| Formula | Space group | Theory | Result |
|---|---|---|---|
| hexagonal CaVGe3 | P6_3/mmc | r2SCAN | dNN(V–Ge) 2.52 angstrom; dNN(Ca–Ge) 3.09 angstrom |
| trigonal Cs3KMg2F9 | P-3m1 | r2SCAN | Fermi-level density of states 0.79 per eV per atom |
| La8CoRu2 | C2/m | r2SCAN | real part of the dielectric function at 633 nm -5.6; optical dielectric constant (imaginary part, 633 nm) 21 |
| Ba2Zn5Sn | Cmcm | r2SCAN | Fermi-level density of states 0.59 per eV per atom |
| orthorhombic Ba5AlRu2O11 | Pnma | r2SCAN | average volume per atom 15.9 Å3/atom |
| tetragonal V7Cr | I4/mmm | r2SCAN | mean interband ε″ (800–2500 nm) 22 |
| orthorhombic Ti3C2N | Immm | r2SCAN | lightness (L*) 67; CIELAB a* (+ red, − green) 0.00; CIELAB b* -6; chroma C* 6 |
| hexagonal Y6RhIn2 | P-62m | r2SCAN | number of electrons in occupied 4d states per Y atom 1.9; band center ε_4d − EF of occupied Y states -1.39 eV; number of electrons in occupied 4d states per Rh atom 8.4; band center ε_4d − EF of occupied Rh states -2.52 eV; number of electrons in occupied 5s states per In atom 1.2; band center ε_5s − EF of occupied In states -5.52 eV |
| V(SeO3)2 | P21/c | r2SCAN+U shifted to the HSE06 gap | calculated offset of the absorption onset above the band gap 0.26 eV; optical absorption edge at 10 μm⁻¹ (direct transitions only) 4.03 eV; direct contribution to the absorption coefficient at 589 nm 0.00 per μm; photovoltaic efficiency limit of a 0.5 μm film from direct optical transitions 9.1 % |
| orthorhombic Pr2Zn5Sn | Cmcm | r2SCAN | bulk modulus B0 75 GPa |
| tetragonal Ta2Co2InSb | I-42d | r2SCAN | CBM effective mass 1.20 m_e |
| triclinic Fe11Ga13O32 | P-1 | HSE06 | largest magnitude of the magnetisation integrated over one Fe-centred atomic sphere 4.00 μ_B; largest magnitude of the magnetisation integrated over one O-centred atomic sphere 0.12 μ_B |
| tetragonal ZrIrPdZn | I-4m2 | r2SCAN | wavelength of the reflectance dip 530 nm; reflectance at the dip 50 % |
| rhombohedral ZrVMn4 | R3m | r2SCAN | Fermi-level density of states 0.76 per eV per atom |
| cubic AgSeF6 | Fm-3m | r2SCAN | spectral reflectance R(λ) at 450 nm 0.0 %; spectral reflectance R(λ) at 550 nm 40 %; spectral reflectance R(λ) at 633 nm 81 %; spectral reflectance R(λ) at 650 nm 73 % |
| tetragonal BaIn2Te4 | P4/nbm | r2SCAN+rVV10 | ΔE_hull 0.0 meV per atom; atomization energy per atom 3.46 eV/atom; D_calc 5.56 g cm⁻³; E_form (SOC) -0.953 eV/atom |